Calculated properties

HSEsol gives the (010) surface of Sr2HgAsSb (Cmc21) (16.7 Å film) an E_vac − E_CBM of 2.19 eV.
r²SCAN+D3(BJ) gives Sn on the Se site in cinnabar-type HgSe (1 in 12) an energy of substitution of 1.60 eV.
GW (G0W0@r²SCAN) predicts that monoclinic Mo₄S₃Se₂Te₃ (#6) has a calculated maximum gap around the Fermi energy of 1.111 eV and a calculated highest occupied to lowest unoccupied eigenvalue gap of 1.111 eV.
PBEsol gives neutral antisite Hf on the Sc sublattice in cubic HfMo₄Sc (#216) (24-atom cell, from the pure elements) a ΔEf of -0.51 eV.
r2SCAN predicts that Ni on the Zn site (site 2 of 2) in monoclinic MgO₄Zn₃ (#12) (16.7% Ni) has a lattice parameter a of 10.94 Å, a unit cell dimension b of 6.586 Å, a unit cell dimension c of 5.469 Å, a mean dopant-site bond length (CN = 4) of 1.973 Å and a change in cell volume per atom of -0.640 %.
HSE06 predicts that a (110)-oriented film of In₄MgSr₅ (about 9 Å thick, with Hg for the outermost In) (remark: doubtful) has a density of states within about 0.2 eV of the Fermi energy of 0.591 states/eV per atom.
PBEsol gives the (001) surface plane of monoclinic Au₂Zn₄Zr₃ (#12) (14.0 Å film) a specific surface energy of 1.52 J/m2.
r²SCAN+SOC predicts that orthorhombic RuTi₂ (#63) has a density of states within about 0.2 eV of the Fermi energy of 0.729 states/eV per atom.
PBEsol predicts that monoclinic Br₅Ca₄P (#12) has a G_VRH of 13.42 GPa, a VRH Young's modulus of 33.47 GPa, a polycrystalline Poisson's ratio ν (Hill average) of 0.247, a longitudinal wave velocity of the polycrystalline aggregate of 3.477 km/s and a polycrystalline transverse sound velocity of 2.016 km/s.
LDA predicts that a neutral Pt monovacancy (site 2 of 2) in rhombohedral PdPt₄S₈ (#166) (26-atom cell, from the pure elements) (remark: doubtful: it includes the strain energy of another functional's geometry) has a ΔEf of 1.58 eV.
PBEsol gives a neutral O interstitial in Nb3Ru5B2 (P4/mbm) (40-atom cell) a density of states within about 0.4 eV of the Fermi energy of 0.336 states/eV per atom.
r2SCAN gives rhombohedral AuNiPd₂ (#166) a density of states within about 0.2 eV of the Fermi energy of 0.566 states/eV per atom, a ⟨vF⟩ of 5.277 10⁵ m/s, a spin polarization near the Fermi level of -49.20 % and a maximum atom-resolved spin moment of 1.159 μ_B.
LDA gives a nanosheet of orthorhombic Mo₂STe₃ (#31) (1 layer) a calculated band gap Eg of 1.04 eV.
HSE06 predicts that the (010) surface plane of monoclinic Al₂InP₃ (#9) (5.9 Å film) has a VBM depth below vacuum of 5.89 eV.
HSE06 gives rhombohedral In₄Se₈Sn (#160) a calculated maximum gap around the Fermi energy of 0.410 eV and a calculated highest occupied to lowest unoccupied eigenvalue gap of 0.410 eV.
MS-PBEl predicts that the (0001) surface plane of hexagonal CsMo₃Te₃ (#176) (11.4 Å film) has a calculated band gap Eg of 0.00 eV.
HSE06 predicts that a neutral Ge monovacancy (site 3 of 4) in trigonal CaGe₂ (#164) (36-atom cell) has a density of states within about 0.4 eV of the Fermi energy of 0.152 states/eV per atom.
PBEsol gives a (100) film of Y2IrSi2 (about 13 Å thick (on the ordered crystal's own axes), with Lu for the outermost Y) a mean nearest-neighbor separation of 2.625 Å, a vertical height h between the lowest and highest atoms of 11.79 Å and a nearest-neighbour distance from a substitution site to the rest of the slab of 2.845 Å.
vdW-DF2 gives neutral O in an interstitial position in triclinic Al₃Ga₇ (#2) (30-atom cell) (remark: doubtful) a density of states within about 0.4 eV of the Fermi energy of 0.339 states/eV per atom.
r2SCAN predicts that TiAu12Ag3 (P4/mmm) has a density of states within about 0.4 eV of the Fermi energy of 0.440 states/eV per atom, a spin polarization near the Fermi level of 16.71 % and a maximum atom-resolved spin moment of 0.985 μ_B.
HSE06 gives Al substituting for Hg in CuHgF5 (P-1) (1 in 4) a calculated highest occupied to lowest unoccupied eigenvalue gap of 0.997 eV, a net spin magnetic moment per cell of 1 μ_B and a maximum atom-resolved spin moment of 1.224 μ_B.
LDA gives Si on the Ge site in orthorhombic Ag₂CdGeS₄ (#31) (1 in 4) (remark: doubtful: it includes the strain energy of another functional's geometry) an energy of substitution of -1.16 eV.
r²SCAN+D3(BJ) predicts that the (100) surface plane of tetragonal Au₂GaLaSi (#129) (10.8 Å film) has a specific surface energy of 1.46 J/m2.
rVV10 predicts that rhombohedral Cl₂GeY₂ (#166) has a mean atomic volume of 26.5 Å³/atom.
N12-SX gives the (110) surface plane of monoclinic CdO₄Rb₂Zn₂ (#12) (13.1 Å film) (remark: doubtful: the cells may differ in a second way, such as a distortion that only some of them made, so their differences needn't come from the stated change) a calculated band gap Eg of 2.93 eV.
PBEsol predicts that Cd on the Al site in cubic Al₂BRh₆ (#225) (1 in 8) has an energy of substitution of 1.88 eV.
SevenNet-l3i5 (machine-learned potential) predicts that Se on the S site (4-fold site) in rhombohedral Pd₃S₈ (#148) (1 in 24) has an energy of substitution of 0.01 eV.
PBEsol gives the (001) surface plane of wolframite-type InNbO₄ (7.7 Å film) a VBM depth below vacuum of 6.60 eV.
HSE03 predicts that the (100) surface plane of tetragonal BaSSe₂ (#113) (14.1 Å film) has a VBM depth below vacuum of 5.48 eV.
HSE03 gives the (110) surface plane of tetragonal Ag₃CuLa₄ (#123) (7.8 Å film) a calculated band gap Eg of 0.00 eV.
LDA predicts that the (010) surface plane of orthorhombic MoNb₅ (#65) (20.5 Å film) has a density of states within about 0.2 eV of the Fermi energy of 1.138 states/eV per atom.
HISS gives monoclinic NdS₆Y₃ (#11) a calculated band gap Eg of 2.07 eV.